Calculated properties

Compound	System	Functional	Remark	Result
*Al(CH3)3Cl + *RuCl3 → *Al(CH3)2Cl + *Ru(CH3)Cl3 on Al-terminated RuAl(100)	-	harmonic transition-state theory on rev-vdW-DF2	this method missed its lab check on barriers; close to its periodic image, so may depend on the cell's size; the barrier may be far too high, as the path may not begin at the reactant's lowest pose; only an estimate, as no saddle converged	log10 of the site-normalized backward rate constant in s⁻¹ at unit coverages, 300 °C -1.4
reaction Ir(acac)(CO)2* → Ir(CH3C(O)CHC(CH2)O)(CO)2* + H* on Si-terminated IrSi(011) (axes b < a < c)	acac: acetylacetonate	harmonic transition-state theory on rev-vdW-DF2	this method missed its lab check on barriers; a bond is so stretched that an adsorbate may be little more than its pieces	log10 of the site-normalized backward rate constant in s⁻¹ at unit coverages, 300 °C 5.7
WO(OH)* → WO2* + H* on the Si-terminated tetragonal WSi2(112) surface	-	harmonic transition-state theory on rev-vdW-DF2	this method missed its lab check on barriers; the surface itself rearranges	log10 of the site-normalized backward rate constant in s⁻¹ at unit coverages, 300 °C 0.9
loss of one H atom from adsorbed CH3CHO to the Al/Co-terminated CoAl(110) surface, leaving CH3CO* and H*	-	harmonic transition-state theory on RPBE//rev-vdW-DF2	-	log10 of the site-normalized backward rate constant in s⁻¹ at unit coverages, 300 °C 6.7; log10 of the reactive sticking probability at 300 °C -0.9
reaction of adsorbed SiH4 with adsorbed Br to form adsorbed SiH3 and adsorbed HBr on the Si-terminated (111) surface of TiSi2 in the C54 structure	-	harmonic transition-state theory on optB88-vdW//rev-vdW-DF2	the same calculation in rev-vdW-DF2 missed its lab check on barriers	log10 of the site-normalized backward rate constant in s⁻¹ at unit coverages, 300 °C 10.2
Mo(CH3)Cl4(ads) → MoCl4(ads) + CH3(ads) on Mo(110)	-	harmonic transition-state theory on r²SCAN+rVV10//rev-vdW-DF2	the same calculation in rev-vdW-DF2 missed its lab check on barriers; only an estimate, as no saddle converged; a reactant or product has no intact minimum	log10 of the site-normalized backward rate constant in s⁻¹ at unit coverages, 300 °C -1.3
reaction Ru(C2H5)Cp(CO)2* → Ru(C2H5)Cp(CO)* + CO* on Ru(10-11)	-	harmonic transition-state theory on RPBE//rev-vdW-DF2	a bond is so stretched that an adsorbate may be little more than its pieces; the saddle is mainly another motion than the bond's breaking	log10 of the site-normalized backward rate constant in s⁻¹ at unit coverages, 300 °C -3.5
the reaction RhF6* + Zn* → RhF5* + ZnF* on Rh(111)	-	harmonic transition-state theory on optB88-vdW//rev-vdW-DF2	the same calculation in rev-vdW-DF2 missed its lab check on barriers; the path may rise further; only an estimate, as no saddle converged	log10 of the site-normalized backward rate constant in s⁻¹ at unit coverages, 300 °C -2.9
Al(CH3)3(ads) → Al(CH3)2(ads) + CH3(ads) on Co(0001)	-	harmonic transition-state theory on optB88-vdW//rev-vdW-DF2	the same calculation in rev-vdW-DF2 missed its lab check on barriers; it probably has a faster way to split; no saddle, as the path falls straight to the products; a reactant or product has no intact minimum	log10 of the site-normalized backward rate constant in s⁻¹ at unit coverages, 300 °C 9.1
cleavage of iodine from surface-bound SiH2I, with SiH2 and I both staying adsorbed, on TaSi2(10-12) terminated by silicon	-	harmonic transition-state theory on optB88-vdW//rev-vdW-DF2	the same calculation in rev-vdW-DF2 missed its lab check on barriers; the surface itself rearranges	log10 of the site-normalized backward rate constant in s⁻¹ at unit coverages, 300 °C 4.9
CH2OH* → CHOH* + H* on the Si-terminated (10-11) surface of hexagonal MoSi2	-	harmonic transition-state theory on r²SCAN+rVV10//rev-vdW-DF2	the same calculation in rev-vdW-DF2 missed its lab check on barriers	log10 of the site-normalized backward rate constant in s⁻¹ at unit coverages, 300 °C 4.7
the reaction H2O* → OH* + H* on Al/Ni-terminated NiAl(110) precovered with 10.7 O per nm²	0.94 nm² cell	harmonic transition-state theory on rev-vdW-DF2	this method missed its lab check on clean surfaces' barriers; the surface itself rearranges; an adsorbed state may be short-lived; the barrier may be too high, as the path starts above the reactants' lowest state	log10 of the site-normalized backward rate constant in s⁻¹ at unit coverages, 300 °C 1.3
the reaction AlH3I* → AlH3* + I* on Cu(111)	-	harmonic transition-state theory on r²SCAN+rVV10//rev-vdW-DF2	the same calculation in rev-vdW-DF2 missed its lab check on barriers	log10 of the site-normalized backward rate constant in s⁻¹ at unit coverages, 300 °C 10.1
C2H2* → 2 CH* on B-precovered Ir(111) (23.3 B/nm²)	surface cell area 1.03 nm²	harmonic transition-state theory on r²SCAN+rVV10//rev-vdW-DF2	the same calculation in rev-vdW-DF2 missed its lab check on clean surfaces' barriers; the surface itself rearranges; the layer rearranges into a lower form than its reference; the saddle has no imaginary mode on a rigid slab; the layer rearranges into a higher form than its reference, and a lower one may exist; the search may have missed a lower arrangement of the layer	log10 of the site-normalized backward rate constant in s⁻¹ at unit coverages, 300 °C -9.1
the reaction TiI4* + AlI3* → AlI4* + TiI3* on Al-terminated γ-TiAl(110)	-	harmonic transition-state theory on RPBE//rev-vdW-DF2	may include the slab's own magnetism; close to its periodic image, so may depend on the cell's size; only an estimate, as no saddle converged; a reactant or product has no intact minimum	log10 of the site-normalized backward rate constant in s⁻¹ at unit coverages, 300 °C 10.1
*Al(CH3)2 + *TaCl5 → *Al(CH3)2Cl + *TaCl4 on Al-terminated Al3Ta(110)	-	harmonic transition-state theory on rev-vdW-DF2	this method missed its lab check on barriers; the program warned about an electronic state	log10 of the site-normalized backward rate constant in s⁻¹ at unit coverages, 300 °C 0.4
reaction Nb(N(CH3)2)* + H* → Nb* + HN(CH3)2* on Si-terminated NbSi2(10-12)	-	harmonic transition-state theory on RPBE//rev-vdW-DF2	the surface itself rearranges	log10 of the site-normalized backward rate constant in s⁻¹ at unit coverages, 300 °C 5.5
*Al(C2H5)2 + *TiF4 → *Al(C2H5)2F + *TiF3 on Al-terminated Al3Ti(110)	-	harmonic transition-state theory on r²SCAN+rVV10//rev-vdW-DF2	the same calculation in rev-vdW-DF2 missed its lab check on barriers; may include the slab's own magnetism; further bonds break past the saddle	log10 of the site-normalized backward rate constant in s⁻¹ at unit coverages, 300 °C 10.8
elementary step Mo(HCl)(NH2)Cl* → Mo(NH2)Cl* + HCl* on the Mo/N termination of β-Mo2N(001)	-	harmonic transition-state theory on optB88-vdW//rev-vdW-DF2	the same calculation in rev-vdW-DF2 missed its lab check on barriers; the program warned about an electronic state; only an estimate, as no saddle converged	log10 of the site-normalized backward rate constant in s⁻¹ at unit coverages, 300 °C 10.6
the reaction SiClN(CH3)2* → N(CH3)2* + SiCl* on Ni/Si-terminated NiSi(111)	-	harmonic transition-state theory on rev-vdW-DF2	this method missed its lab check on barriers; the saddle has no imaginary mode on a rigid slab; the barrier may be too low, as DFT didn't follow the whole path	log10 of the site-normalized backward rate constant in s⁻¹ at unit coverages, 300 °C 5.0
cleavage of nitrogen from surface-bound HCN, with CH and N both staying adsorbed, on CoSi2(111) terminated by silicon	-	harmonic transition-state theory on RPBE//rev-vdW-DF2	the surface itself rearranges	log10 of the site-normalized backward rate constant in s⁻¹ at unit coverages, 300 °C 10.0
RhF2* → RhF* + F* step on the Si-terminated RhSi(011) slab (MnP prototype, axes b < a < c)	-	harmonic transition-state theory on r²SCAN+rVV10//rev-vdW-DF2	the same calculation in rev-vdW-DF2 missed its lab check on barriers; a bond is so stretched that an adsorbate may be little more than its pieces; the barrier may be too low, as DFT didn't follow the whole path; no saddle, as the path falls straight to the products; a reactant or product has no intact minimum	log10 of the site-normalized backward rate constant in s⁻¹ at unit coverages, 300 °C 1.4
elementary step RhF6* + H* → RhF5* + HF* on Al/Rh-terminated RhAl(110)	-	harmonic transition-state theory on rev-vdW-DF2	this method missed its lab check on barriers; the surface itself rearranges; only an estimate, as no saddle converged	log10 of the site-normalized backward rate constant in s⁻¹ at unit coverages, 300 °C -8.6